Relaxed structures from a DFT study of these cases:
- a Si dangling bond (backed by three Si, a centre of the Pb family) with added NH2 near the interface of Si4O5N2 on Si(001)
- a Si dangling bond (backed by three Si, a centre of the Pb family) near the interface of Si4O5N2 on Si(001)

They can include metastable forms and reference structures, such as a clean host or a free molecule. Learned potentials proposed many of the starting structures, and made any amorphous part.

A periodic cell (H7N23O54Si154), relaxed in r2SCAN:
238
Lattice="11.5491 0 0 0 11.5491 0 -0.5436 -0.5228 28.8671" pbc="T T T"
O 10.911 7.295 0.175
O 0.395 11.347 0.3
O 3.305 11.322 0.326
Si 10.3 11.419 0.5
Si 2.195 3.555 0.645
Si 9.297 3.846 0.577
O 5.149 6.024 0.593
Si 4.947 11.253 0.627
Si 4.572 7.535 0.655
Si 5.198 3.283 0.825
Si 9.465 7.449 1.012
Si 2.271 7.587 1.014
Si 1.845 11.348 1.119
Si 9.56 1.789 1.812
O 5.552 8.07 1.843
Si 5.469 5.235 2.038
Si 1.789 5.523 2.016
Si 9.55 9.582 1.963
Si 5.486 1.457 2.134
Si 1.835 1.826 2.226
Si 9.371 5.517 2.236
Si 5.533 9.662 2.288
Si 1.817 9.421 2.379
Si 7.583 1.718 3.262
Si 11.353 1.857 3.408
Si 7.384 5.604 3.422
Si 11.402 5.557 3.426
Si 7.615 9.652 3.393
Si 3.644 5.558 3.503
Si 11.337 9.454 3.514
Si 3.694 1.723 3.625
Si 3.687 9.564 3.74
Si 7.494 3.646 4.734
Si 7.495 7.609 4.708
Si 7.581 -0.066 4.82
Si 11.354 7.496 4.812
Si 11.362 11.448 4.782
Si 3.695 3.683 4.91
Si 11.378 3.7 4.856
Si 3.696 7.51 4.873
Si 3.639 11.448 5.049
Si 9.406 7.529 6.138
Si 9.477 -0.106 6.192
Si 1.744 3.679 6.234
Si 5.639 3.667 6.211
Si 9.415 3.696 6.158
Si 1.733 7.531 6.187
Si 5.637 7.553 6.187
Si 5.654 11.428 6.22
Si 1.666 -0.114 6.253
Si 5.646 5.618 7.549
Si 9.42 5.621 7.537
Si 1.708 9.475 7.534
Si 5.614 9.483 7.549
Si 9.444 9.479 7.507
Si 1.723 1.781 7.614
Si 5.623 1.767 7.594
Si 9.455 1.793 7.571
Si 1.744 5.623 7.576
Si 3.678 1.754 8.924
Si 7.536 1.762 8.941
Si 3.697 5.627 8.914
Si 7.533 5.615 8.942
Si 11.354 5.624 8.924
Si 3.648 9.498 8.87
Si 7.537 9.493 8.904
Si 11.357 9.486 8.902
Si 11.365 1.78 8.961
Si 3.662 7.593 10.245
Si -0.173 -0.161 10.313
Si 3.659 -0.167 10.286
Si 7.525 -0.154 10.316
Si -0.172 3.693 10.303
Si 3.684 3.676 10.269
Si 7.525 3.675 10.288
Si -0.174 7.582 10.263
Si 7.531 7.574 10.254
Si 9.443 3.638 11.632
Si 1.773 3.656 11.649
Si 5.597 3.684 11.641
Si 1.749 7.557 11.642
Si 9.453 7.597 11.604
Si 5.593 7.654 11.587
Si 1.764 -0.17 11.692
Si 5.567 -0.156 11.661
Si 9.456 -0.151 11.68
Si 9.478 5.62 12.839
Si 5.544 5.704 12.846
Si 5.567 1.755 13.034
Si 1.761 5.595 12.963
Si 9.43 9.481 13.042
Si 1.752 1.751 13.077
Si 9.457 1.753 13.077
Si 1.802 9.454 13.069
Si 5.633 9.513 13.084
Si 7.519 5.782 14.048
Si -0.213 5.461 14.243
Si 3.702 5.694 14.307
Si 7.487 1.725 14.395
Si -0.18 9.4 14.353
Si -0.171 1.701 14.479
Si 3.681 1.811 14.466
Si 3.736 9.443 14.486
Si 7.56 9.623 14.508
Si 7.333 3.865 15.29
Si -0.135 7.381 15.527
Si 7.535 7.556 15.598
Si 3.764 -0.164 15.809
Si -0.259 3.664 15.836
Si 3.622 3.856 15.766
Si -0.189 11.238 15.799
Si 3.745 7.495 15.87
Si 7.629 -0.02 16.062
H 1.913 2.118 16.277
Si 9.07 3.87 16.755
Si 5.638 4.458 16.81
Si 9.488 7.093 16.793
Si 1.686 6.955 16.93
Si 1.763 -0.07 17.044
Si 5.786 6.81 16.957
Si 1.717 4.496 17.105
N 1.85 1.667 17.179
Si 5.592 -0.059 17.322
N 9.285 5.436 17.426
Si 9.689 -0.062 17.474
H 1.041 2.042 17.657
O 8.312 2.76 17.78
O 1.364 7.894 18.248
O 5.381 10.101 18.236
N 5.656 1.338 18.426
O 6.051 3.952 18.354
N 9.778 7.635 18.435
O 10.263 1.109 18.515
O 6.282 6.98 18.518
O 9.466 10.235 18.485
Si 6.908 2.593 18.606
O 1.943 3.925 18.641
Si 9.699 6.006 18.965
Si 1.849 -0.107 19.397
Si 9.382 8.934 19.444
O 11.122 5.43 19.485
N 3.566 -0.112 19.624
O 3.423 8.657 19.583
Si 4.436 9.931 19.573
Si 1.815 8.362 19.726
Si 4.532 1.324 19.781
N 1.054 1.493 19.917
Si 7.131 7.058 19.901
Si 10.875 1.318 20.028
Si 1.924 3.071 20.036
N 7.794 8.659 20.032
O 7.413 2.31 20.108
N 8.478 5.921 20.137
N 1.205 9.963 20.146
N 3.484 2.537 20.56
O 1.367 7.07 20.688
O 7.556 -0.307 20.819
Si 0.44 5.681 20.843
O 10.358 9.026 20.792
O 5.41 9.7 20.842
O 10.616 -0.009 20.902
O 10.146 2.493 20.885
H 6.133 6.827 20.946
O 1.297 4.265 21.047
Si 7.016 9.74 21.089
Si 7.045 1.183 21.238
Si -0.114 10.187 21.223
N 5.364 1.166 21.338
Si 9.01 5.644 21.744
N 10.741 5.878 22.046
H 2.886 0.545 22.084
Si 3.878 1.624 22.068
O 8.632 4.149 22.231
Si 9.258 2.664 22.259
O 7.997 1.65 22.458
O 8.089 6.686 22.574
O 7.325 9.271 22.622
O 0.489 10.395 22.722
Si 7.228 7.816 23.333
O 5.639 7.435 23.376
O 3.953 2.052 23.642
O 10.19 2.431 23.551
H 1.245 4.725 23.749
Si 10.957 6.167 23.733
O 10.802 7.753 24.087
Si 1.001 10.908 24.199
H 7.078 4.381 24.346
N 0.86 5.467 24.319
O 3.224 8.1 24.346
O 2.517 -0.06 24.37
O 9.646 5.538 24.473
O 0.07 0.579 24.69
Si 4.704 7.519 24.696
Si 3.585 1.048 24.913
N 7.835 7.751 24.934
Si 10.48 1.684 24.952
N 7.108 4.956 25.176
N 0.877 9.495 25.151
Si 8.383 6.089 25.331
O 4.915 0.278 25.423
O 4.598 6.033 25.379
Si 10.904 8.765 25.358
O 9.788 9.927 25.434
O 9.195 0.933 25.596
Si 2.196 8.511 25.556
N 5.377 8.625 25.83
O 10.961 2.82 25.982
Si 1.349 5.558 25.973
Si 7.058 8.836 26.045
N 7.27 10.558 26.028
O 3.031 1.961 26.129
Si 5.731 5.151 26.171
O 1.809 7.086 26.225
Si 8.896 11.027 26.242
O 2.478 4.479 26.401
Si 5.931 -0.075 26.657
O 10.874 7.928 26.736
O 2.961 9.388 26.666
N 5.098 3.677 26.796
Si 3.403 3.293 27.014
N 0.007 5.269 27.02
N 8.868 6.159 26.956
Si 4.455 9.107 27.181
O 6.491 1.304 27.303
Si -0.399 3.632 27.358
O 6.291 6.041 27.422
Si 10.457 6.52 27.437
O 7.452 8.388 27.564
O 9.226 11.025 27.835
Si 6.083 2.759 27.928
N 5.101 10.546 27.886
Si 7.622 6.8 27.957
O 0.729 2.832 28.183
O 4.377 7.893 28.227
O 9.905 3.617 28.356
O 7.441 3.45 28.47
H 1.208 7.315 28.528
N 3.193 2.986 28.729

A periodic cell (H7N23O54Si154), relaxed in r2SCAN:
238
Lattice="11.5491 0 0 0 11.5491 0 -0.5436 -0.5228 28.8671" pbc="T T T"
O 10.91 7.293 0.171
O 0.394 11.346 0.296
O 3.304 11.321 0.323
Si 10.3 11.418 0.495
Si 2.192 3.554 0.645
Si 9.295 3.844 0.574
O 5.148 6.022 0.59
Si 4.946 11.25 0.626
Si 4.57 7.532 0.652
Si 5.195 3.281 0.824
Si 9.464 7.447 1.009
Si 2.269 7.585 1.011
Si 1.844 11.347 1.116
Si 9.559 1.787 1.808
O 5.551 8.067 1.84
Si 5.468 5.233 2.036
Si 1.788 5.521 2.015
Si 9.549 9.58 1.959
Si 5.485 1.455 2.132
Si 1.834 1.824 2.224
Si 9.371 5.515 2.232
Si 5.532 9.659 2.286
Si 1.816 9.419 2.376
Si 7.582 1.716 3.259
Si 11.352 1.855 3.406
Si 7.384 5.601 3.419
Si 11.401 5.555 3.424
Si 7.614 9.649 3.389
Si 3.643 5.556 3.501
Si 11.336 9.452 3.51
Si 3.693 1.72 3.623
Si 3.685 9.562 3.737
Si 7.494 3.643 4.731
Si 7.495 7.606 4.705
Si 7.581 -0.068 4.816
Si 11.353 7.494 4.809
Si 11.362 11.445 4.779
Si 3.695 3.681 4.909
Si 11.378 3.697 4.853
Si 3.695 7.508 4.871
Si 3.638 11.446 5.046
Si 9.406 7.526 6.135
Si 9.477 -0.108 6.188
Si 1.744 3.677 6.232
Si 5.64 3.665 6.209
Si 9.415 3.693 6.155
Si 1.733 7.529 6.184
Si 5.637 7.551 6.183
Si 5.654 11.425 6.217
Si 1.665 11.433 6.25
Si 5.647 5.617 7.546
Si 9.421 5.618 7.534
Si 1.707 9.472 7.531
Si 5.614 9.48 7.546
Si 9.445 9.476 7.504
Si 1.723 1.778 7.611
Si 5.623 1.764 7.591
Si 9.456 1.79 7.568
Si 1.744 5.621 7.573
Si 3.678 1.751 8.921
Si 7.536 1.758 8.938
Si 3.697 5.625 8.911
Si 7.535 5.614 8.938
Si 11.354 5.623 8.922
Si 3.647 9.494 8.866
Si 7.538 9.489 8.899
Si 11.357 9.484 8.899
Si 11.365 1.778 8.959
Si 3.661 7.591 10.242
Si -0.171 -0.163 10.311
Si 3.66 -0.17 10.282
Si 7.528 -0.159 10.312
Si -0.172 3.691 10.3
Si 3.683 3.674 10.264
Si 7.523 3.674 10.281
Si -0.175 7.582 10.261
Si 7.534 7.572 10.251
Si 9.44 3.642 11.625
Si 1.773 3.655 11.646
Si 5.596 3.68 11.635
Si 1.747 7.555 11.641
Si 5.595 7.649 11.581
Si 9.454 7.599 11.605
Si 1.766 -0.172 11.69
Si 5.57 -0.164 11.654
Si 9.457 -0.154 11.678
Si 9.476 5.621 12.837
Si 5.542 5.7 12.841
Si 5.568 1.748 13.023
Si 1.748 5.593 12.961
Si 9.437 9.482 13.048
Si 1.752 1.75 13.073
Si 9.449 1.756 13.066
Si 1.807 9.453 13.069
Si 5.638 9.506 13.078
Si 7.516 5.781 14.044
Si -0.224 5.448 14.249
Si 3.695 5.698 14.295
Si 7.484 1.725 14.39
Si -0.17 9.4 14.361
Si -0.183 1.71 14.465
Si 3.689 1.799 14.459
Si 3.745 9.432 14.482
Si 7.56 9.623 14.507
Si 7.331 3.863 15.287
Si -0.132 7.373 15.526
Si 7.534 7.554 15.595
Si 3.614 3.859 15.745
Si 3.747 -0.181 15.81
Si -0.209 11.254 15.792
Si -0.261 3.648 15.855
Si 3.742 7.488 15.869
Si 7.621 -0.018 16.06
H 1.874 2.043 16.1
Si 9.067 3.865 16.754
Si 5.63 4.456 16.802
Si 9.489 7.09 16.789
Si 1.685 6.937 16.933
Si 1.731 -0.039 17.039
N 1.699 1.714 17.041
Si 5.785 6.807 16.952
Si 1.69 4.47 17.106
Si 5.581 -0.062 17.317
N 9.281 5.434 17.423
Si 9.677 -0.055 17.474
H 2.442 2.114 17.602
O 8.3 2.761 17.779
O 1.364 7.892 18.241
O 5.378 10.098 18.233
O 6.036 3.949 18.348
N 5.643 1.336 18.43
N 9.778 7.632 18.432
O 10.237 1.109 18.52
O 6.28 6.976 18.514
O 9.461 10.229 18.473
Si 6.898 2.594 18.604
O 2.011 3.884 18.632
Si 9.699 6.002 18.96
Si 1.844 -0.097 19.397
Si 9.38 8.934 19.437
O 11.126 5.428 19.477
N 3.564 -0.111 19.623
O 3.42 8.656 19.582
Si 4.434 9.928 19.569
Si 1.81 8.365 19.718
Si 4.543 1.314 19.802
N 1.064 1.494 19.92
Si 7.13 7.054 19.895
Si 10.88 1.326 20.011
Si 1.925 3.067 20.049
N 7.792 8.656 20.026
O 7.402 2.31 20.108
N 8.478 5.917 20.133
N 1.2 9.968 20.13
N 3.487 2.527 20.576
O 1.361 7.077 20.685
O 7.558 -0.31 20.812
Si 0.436 5.687 20.838
O 10.355 9.034 20.785
O 5.409 9.7 20.837
O 10.623 0.003 20.896
O 10.156 2.502 20.876
H 6.134 6.824 20.942
O 1.299 4.274 21.036
Si 7.015 9.737 21.084
Si 7.053 1.178 21.238
Si -0.115 10.194 21.214
N 5.371 1.156 21.354
Si 9.007 5.641 21.74
N 10.739 5.877 22.041
H 2.899 0.527 22.093
Si 3.882 1.614 22.081
O 8.633 4.146 22.227
Si 9.27 2.664 22.252
O 8.014 1.644 22.451
O 8.086 6.683 22.57
O 7.323 9.268 22.617
O 0.494 10.393 22.712
Si 7.226 7.814 23.329
O 5.636 7.433 23.373
O 10.199 2.433 23.545
O 3.95 2.051 23.652
H 1.24 4.721 23.747
Si 10.954 6.166 23.729
O 10.798 7.751 24.083
Si 1 10.903 24.193
H 7.075 4.379 24.343
N 0.857 5.465 24.315
O 3.223 8.098 24.343
O 2.515 -0.064 24.373
O 9.643 5.536 24.469
O 0.068 0.574 24.683
Si 4.703 7.517 24.693
Si 3.581 1.043 24.92
Si 10.481 1.682 24.946
N 7.832 7.749 24.931
N 0.875 9.491 25.145
N 7.106 4.954 25.174
Si 8.381 6.087 25.328
O 4.913 0.274 25.425
O 4.596 6.031 25.376
Si 10.902 8.762 25.354
O 9.786 9.925 25.43
O 9.195 0.932 25.587
Si 2.195 8.508 25.552
N 5.376 8.623 25.827
O 10.964 2.815 25.979
Si 1.346 5.555 25.97
Si 7.057 8.835 26.042
N 7.269 10.556 26.026
O 3.027 1.955 26.136
Si 5.728 5.148 26.169
O 1.807 7.083 26.222
Si 8.896 11.027 26.237
O 2.475 4.475 26.396
Si 5.93 -0.077 26.657
O 10.872 7.924 26.732
O 2.959 9.386 26.662
N 5.095 3.675 26.794
Si 3.4 3.291 27.015
N 0.004 5.266 27.017
N 8.866 6.157 26.953
Si 4.453 9.105 27.178
O 6.49 1.302 27.302
Si -0.401 3.628 27.355
O 6.289 6.038 27.419
Si 10.455 6.518 27.434
O 7.451 8.386 27.56
O 9.226 11.027 27.83
Si 6.079 2.757 27.927
N 5.1 10.542 27.885
Si 7.621 6.798 27.955
O 0.725 2.831 28.185
O 4.374 7.89 28.224
O 9.899 3.613 28.347
O 7.436 3.449 28.47
H 1.206 7.311 28.525
N 3.189 2.986 28.729

A periodic cell (H7N23O54Si154), relaxed in r2SCAN:
238
Lattice="11.5491 0 0 0 11.5491 0 -0.5436 -0.5228 28.8671" pbc="T T T"
O 10.903 7.295 0.171
O 0.388 11.347 0.297
O 3.297 11.323 0.323
Si 10.293 11.419 0.496
Si 2.187 3.555 0.644
Si 9.289 3.846 0.576
O 5.141 6.024 0.591
Si 4.939 11.252 0.625
Si 4.564 7.535 0.653
Si 5.19 3.284 0.824
Si 9.457 7.449 1.009
Si 2.263 7.587 1.012
Si 1.838 11.349 1.117
Si 9.552 1.788 1.809
O 5.545 8.071 1.84
Si 5.461 5.235 2.036
Si 1.781 5.523 2.014
Si 9.542 9.582 1.96
Si 5.478 1.457 2.132
Si 1.827 1.826 2.224
Si 9.363 5.517 2.234
Si 5.525 9.662 2.287
Si 1.809 9.421 2.377
Si 7.575 1.719 3.26
Si 11.345 1.858 3.406
Si 7.376 5.605 3.42
Si 11.393 5.558 3.424
Si 7.607 9.652 3.391
Si 3.636 5.559 3.501
Si 11.329 9.454 3.512
Si 3.686 1.724 3.623
Si 3.679 9.565 3.738
Si 7.487 3.647 4.732
Si 7.488 7.61 4.707
Si 7.573 -0.065 4.817
Si 11.346 7.497 4.81
Si 11.355 11.449 4.779
Si 3.688 3.684 4.909
Si 11.37 3.701 4.854
Si 3.688 7.511 4.872
Si 3.631 11.449 5.047
Si 9.398 7.53 6.136
Si 9.469 -0.104 6.189
Si 1.737 3.68 6.232
Si 5.632 3.669 6.21
Si 9.407 3.697 6.157
Si 1.726 7.533 6.186
Si 5.63 7.555 6.185
Si 5.647 11.429 6.218
Si 1.658 -0.112 6.251
Si 5.64 5.62 7.548
Si 9.412 5.622 7.536
Si 1.7 9.476 7.531
Si 5.607 9.485 7.547
Si 9.437 9.481 7.505
Si 1.716 1.782 7.612
Si 5.616 1.768 7.593
Si 9.448 1.794 7.569
Si 1.736 5.624 7.575
Si 3.671 1.756 8.922
Si 7.529 1.763 8.94
Si 3.69 5.628 8.912
Si 7.527 5.616 8.943
Si 11.346 5.625 8.923
Si 3.64 9.5 8.867
Si 7.53 9.497 8.902
Si 11.349 9.488 8.899
Si 11.357 1.782 8.959
Si 3.654 7.596 10.241
Si -0.181 -0.159 10.311
Si 3.652 -0.165 10.284
Si 7.518 -0.152 10.317
Si -0.181 3.695 10.301
Si 3.677 3.677 10.267
Si 7.516 3.676 10.287
Si -0.182 7.586 10.26
Si 7.527 7.578 10.251
Si 9.435 3.638 11.631
Si 1.765 3.656 11.647
Si 5.588 3.68 11.641
Si 1.74 7.56 11.638
Si 9.448 7.603 11.605
Si 5.587 7.655 11.581
Si 1.757 -0.165 11.689
Si 5.559 -0.151 11.66
Si 9.449 -0.146 11.682
Si 9.469 5.623 12.834
Si 5.537 5.705 12.838
Si 5.542 1.755 13.04
Si 1.748 5.598 12.958
Si 9.43 9.488 13.047
Si 1.742 1.753 13.077
Si 9.455 1.756 13.082
Si 1.797 9.458 13.064
Si 5.63 9.513 13.077
Si 7.51 5.783 14.044
Si -0.227 5.464 14.24
Si 3.694 5.703 14.295
Si 7.475 1.727 14.386
Si -0.177 9.405 14.36
Si -0.168 1.715 14.484
Si 3.651 1.812 14.478
Si 3.734 9.432 14.478
Si 7.553 9.624 14.506
Si 7.32 3.864 15.285
Si -0.139 7.381 15.528
Si 7.526 7.556 15.595
Si 3.594 3.86 15.737
Si 3.767 -0.175 15.793
Si -0.266 3.663 15.831
Si -0.202 11.257 15.796
Si 3.734 7.491 15.871
Si 7.621 -0.016 16.057
Si 9.059 3.871 16.747
Si 5.614 4.457 16.794
Si 9.481 7.094 16.788
Si 1.677 6.941 16.935
Si 1.762 -0.057 17.014
N 1.818 1.7 17.032
Si 5.777 6.808 16.952
Si 1.694 4.474 17.078
Si 5.586 -0.067 17.318
H 2.693 2.044 17.41
N 9.274 5.438 17.421
Si 9.678 -0.061 17.472
H 1.094 2.045 17.649
O 8.297 2.764 17.778
O 1.353 7.891 18.246
O 5.374 10.095 18.233
O 6.025 3.947 18.341
N 5.635 1.335 18.424
N 9.771 7.635 18.432
O 10.255 1.111 18.51
O 6.273 6.975 18.514
O 9.457 10.236 18.484
Si 6.891 2.595 18.599
O 1.96 3.85 18.605
Si 9.691 6.005 18.959
Si 1.835 -0.124 19.376
Si 9.373 8.933 19.441
O 11.117 5.428 19.476
N 3.555 -0.117 19.617
O 3.415 8.65 19.58
Si 4.426 9.924 19.567
Si 1.805 8.357 19.723
Si 4.53 1.309 19.794
N 1.048 1.484 19.911
Si 7.123 7.054 19.895
Si 10.869 1.314 20.022
Si 1.916 3.058 20.039
N 7.784 8.656 20.026
O 7.394 2.308 20.102
N 8.472 5.918 20.133
N 1.196 9.955 20.144
N 3.477 2.525 20.565
O 1.359 7.067 20.687
O 7.548 -0.31 20.811
Si 0.429 5.682 20.835
O 10.347 9.024 20.791
O 5.401 9.699 20.837
O 10.609 -0.012 20.896
O 10.143 2.491 20.88
H 6.127 6.822 20.942
O 1.294 4.268 21.024
Si 7.007 9.737 21.084
Si 7.041 1.179 21.234
Si -0.123 10.184 21.22
N 5.359 1.156 21.347
Si 9.002 5.641 21.739
N 10.734 5.872 22.041
H 2.883 0.53 22.086
Si 3.87 1.614 22.075
O 8.626 4.146 22.226
Si 9.255 2.662 22.255
O 7.996 1.646 22.451
O 8.081 6.684 22.569
O 7.317 9.269 22.617
O 0.48 10.396 22.719
Si 7.221 7.814 23.329
O 5.631 7.433 23.373
O 10.186 2.43 23.547
O 3.942 2.05 23.645
Si 10.95 6.165 23.729
H 1.232 4.715 23.751
O 10.795 7.75 24.082
Si 0.992 10.906 24.197
H 7.069 4.38 24.343
N 0.852 5.464 24.316
O 3.217 8.098 24.342
O 2.508 -0.063 24.372
O 9.637 5.536 24.468
O 0.062 0.578 24.689
Si 4.697 7.517 24.693
Si 3.575 1.045 24.917
Si 10.472 1.683 24.95
N 7.827 7.75 24.93
N 0.869 9.493 25.148
N 7.1 4.954 25.173
Si 8.375 6.087 25.328
O 4.908 0.275 25.422
O 4.59 6.031 25.376
Si 10.896 8.762 25.353
O 9.78 9.925 25.429
O 9.187 0.932 25.591
Si 2.189 8.509 25.552
N 5.37 8.623 25.826
O 10.952 2.819 25.98
Si 1.341 5.555 25.971
Si 7.051 8.835 26.042
N 7.263 10.556 26.025
O 3.022 1.958 26.131
Si 5.723 5.149 26.169
O 1.801 7.084 26.221
Si 8.889 11.025 26.238
O 2.47 4.476 26.397
Si 5.924 -0.077 26.656
O 10.865 7.925 26.732
O 2.953 9.386 26.662
N 5.09 3.676 26.794
Si 3.395 3.292 27.014
N -0.001 5.268 27.017
N 8.861 6.157 26.953
Si 4.448 9.106 27.178
O 6.483 1.302 27.301
Si -0.407 3.631 27.357
O 6.283 6.039 27.419
Si 10.449 6.519 27.434
O 7.446 8.386 27.56
O 9.22 11.024 27.83
Si 6.075 2.758 27.927
N 5.094 10.543 27.884
Si 7.615 6.799 27.955
O 0.721 2.831 28.182
O 4.369 7.891 28.224
O 9.897 3.617 28.354
O 7.433 3.449 28.467
H 1.2 7.314 28.525
N 3.185 2.987 28.728

A periodic cell (H7N23O54Si154), relaxed in HSE06:
238
Lattice="11.5491 0 0 0 11.5491 0 -0.5436 -0.5228 28.8671" pbc="T T T"
O 10.911 7.28 0.168
O 0.389 11.347 0.323
O 3.299 11.315 0.342
Si 10.297 11.415 0.519
Si 9.297 3.831 0.579
O 5.149 6.028 0.612
Si 4.939 11.246 0.633
Si 2.194 3.559 0.655
Si 4.572 7.536 0.678
Si 5.181 3.289 0.829
Si 9.469 7.442 1.005
Si 2.272 7.581 1.039
Si 1.842 11.347 1.134
Si 9.563 1.784 1.828
O 5.551 8.072 1.862
Si 1.794 5.518 2.038
Si 9.553 9.573 1.972
Si 5.479 1.458 2.134
Si 5.464 5.235 2.051
Si 1.84 1.827 2.235
Si 9.375 5.511 2.233
Si 5.53 9.663 2.301
Si 1.815 9.42 2.394
Si 7.58 1.716 3.265
Si 11.357 1.857 3.418
Si 7.388 5.598 3.426
Si 11.4 5.553 3.434
Si 7.616 9.648 3.398
Si 3.645 5.559 3.519
Si 11.336 9.451 3.526
Si 3.696 1.722 3.634
Si 3.686 9.565 3.751
Si 7.495 3.642 4.738
Si 7.497 7.605 4.71
Si 7.582 -0.067 4.822
Si 11.353 7.492 4.819
Si 11.363 11.447 4.787
Si 3.699 3.681 4.92
Si 11.378 3.699 4.864
Si 3.697 7.511 4.883
Si 3.639 11.45 5.058
Si 9.405 7.527 6.142
Si 9.477 -0.105 6.193
Si 1.746 3.679 6.239
Si 5.643 3.666 6.217
Si 9.414 3.694 6.162
Si 1.733 7.53 6.192
Si 5.641 7.552 6.191
Si 5.657 11.427 6.222
Si 1.665 -0.114 6.257
Si 9.42 5.619 7.539
Si 1.708 9.475 7.534
Si 9.445 9.479 7.506
Si 1.723 1.78 7.616
Si 5.626 1.765 7.597
Si 9.456 1.792 7.573
Si 1.745 5.622 7.58
Si 5.649 5.619 7.552
Si 5.618 9.483 7.55
Si 3.679 1.753 8.923
Si 7.538 1.76 8.943
Si 3.699 5.627 8.914
Si 7.536 5.616 8.945
Si 11.354 5.624 8.924
Si 3.649 9.499 8.867
Si 7.54 9.496 8.903
Si 11.356 9.488 8.9
Si 11.365 1.78 8.961
Si 3.662 7.596 10.24
Si -0.172 -0.161 10.311
Si 3.66 -0.168 10.284
Si 7.527 -0.154 10.319
Si -0.172 3.694 10.3
Si 3.686 3.675 10.265
Si 7.525 3.674 10.286
Si -0.174 7.586 10.258
Si 7.536 7.578 10.251
Si 9.444 3.637 11.628
Si 1.774 3.657 11.642
Si 5.597 3.676 11.636
Si 1.748 7.561 11.635
Si 9.457 7.605 11.603
Si 5.595 7.656 11.577
Si 1.765 -0.167 11.687
Si 5.568 -0.154 11.658
Si 9.459 -0.147 11.681
Si 9.48 5.623 12.826
Si 5.546 5.703 12.826
Si 5.551 1.753 13.035
Si 1.757 5.598 12.951
Si 9.438 9.488 13.046
Si 1.75 1.754 13.07
Si 9.464 1.757 13.077
Si 1.804 9.457 13.062
Si 5.639 9.511 13.075
Si 7.518 5.782 14.028
Si -0.217 5.466 14.232
Si 3.705 5.702 14.282
Si 7.484 1.726 14.378
Si -0.169 9.407 14.359
Si -0.159 1.719 14.476
Si 3.659 1.812 14.469
Si 3.741 9.429 14.473
Si 7.561 9.625 14.503
Si 7.33 3.866 15.271
Si -0.129 7.38 15.524
Si 7.537 7.549 15.579
Si 3.604 3.86 15.721
Si -0.196 -0.284 15.787
Si 3.769 -0.173 15.783
Si -0.259 3.667 15.82
Si 3.75 7.483 15.857
Si 7.624 -0.014 16.05
Si 9.065 3.874 16.738
Si 5.624 4.457 16.777
Si 9.486 7.085 16.778
Si 5.793 6.803 16.942
Si 1.694 6.932 16.919
Si 1.767 -0.038 17.001
N 1.828 1.714 17.01
Si 1.705 4.468 17.061
Si 5.584 -0.06 17.311
H 2.712 2.055 17.367
N 9.285 5.435 17.42
Si 9.682 -0.057 17.464
H 1.118 2.061 17.64
O 8.294 2.76 17.754
O 1.388 7.877 18.235
O 5.373 10.106 18.225
O 6.027 3.941 18.319
N 5.632 1.341 18.41
N 9.764 7.638 18.416
O 10.255 1.106 18.51
O 6.294 6.977 18.499
O 9.461 10.233 18.462
Si 6.892 2.593 18.581
O 1.966 3.851 18.589
Si 9.694 6.013 18.955
Si 1.842 -0.115 19.36
Si 9.379 8.939 19.426
O 11.118 5.445 19.478
N 3.559 -0.108 19.606
O 3.429 8.659 19.578
Si 4.433 9.936 19.561
Si 1.823 8.358 19.709
Si 4.533 1.317 19.782
N 1.054 1.49 19.891
Si 7.135 7.066 19.885
Si 10.878 1.31 20.017
Si 1.92 3.065 20.025
N 7.794 8.668 20.02
O 7.398 2.3 20.08
N 8.481 5.933 20.133
N 1.21 9.957 20.12
N 3.477 2.527 20.555
O 1.37 7.075 20.677
O 7.552 -0.306 20.828
Si 0.437 5.695 20.829
O 10.364 9.029 20.764
O 5.409 9.711 20.826
O 10.636 -0.016 20.89
O 10.153 2.472 20.89
H 6.133 6.839 20.929
O 1.3 4.278 21.005
Si 7.011 9.74 21.082
Si 7.041 1.186 21.222
Si -0.102 10.178 21.203
N 5.361 1.167 21.328
Si 9.012 5.65 21.737
N 10.745 5.889 22.039
H 2.892 0.528 22.074
Si 3.874 1.614 22.062
O 8.652 4.15 22.211
Si 9.259 2.66 22.255
O 7.985 1.666 22.44
O 8.077 6.679 22.568
O 7.31 9.258 22.61
O 0.503 10.376 22.703
Si 7.215 7.807 23.326
O 5.627 7.43 23.377
O 3.954 2.037 23.634
O 10.166 2.417 23.561
H 1.248 4.738 23.735
Si 10.951 6.17 23.73
O 10.795 7.749 24.096
Si 0.999 10.893 24.183
N 0.846 5.46 24.317
O 2.505 -0.055 24.363
H 7.076 4.372 24.353
O 3.223 8.084 24.352
O 9.634 5.542 24.456
O 0.052 0.554 24.661
Si 4.704 7.51 24.702
Si 3.582 1.041 24.909
N 7.819 7.747 24.927
Si 10.475 1.663 24.953
N 0.879 9.485 25.142
N 7.109 4.952 25.179
Si 8.377 6.091 25.322
O 4.904 0.261 25.422
O 4.608 6.027 25.384
Si 10.907 8.756 25.367
O 9.784 9.907 25.468
O 9.2 0.912 25.611
Si 2.193 8.494 25.557
N 5.37 8.617 25.838
O 10.976 2.785 25.987
Si 1.34 5.543 25.968
Si 7.05 8.83 26.046
N 7.264 10.551 26.041
O 3.043 1.961 26.123
Si 5.737 5.146 26.178
O 1.803 7.068 26.221
Si 8.892 11.013 26.265
O 2.471 4.467 26.391
Si 5.916 -0.086 26.66
O 10.892 7.912 26.739
O 2.953 9.363 26.672
N 5.097 3.678 26.804
N 8.872 6.165 26.943
Si 3.403 3.292 27.013
N -0.003 5.25 27.011
Si 4.447 9.095 27.191
O 6.461 1.296 27.306
Si -0.408 3.613 27.356
O 6.301 6.029 27.428
Si 10.459 6.509 27.432
O 7.45 8.379 27.558
Si 6.068 2.75 27.937
Si 7.631 6.797 27.949
N 5.088 10.536 27.891
O 9.217 11.018 27.857
O 0.711 2.837 28.21
O 4.372 7.894 28.25
O 9.881 3.595 28.332
O 7.426 3.418 28.497
H 1.213 7.29 28.548
N 3.183 2.992 28.726
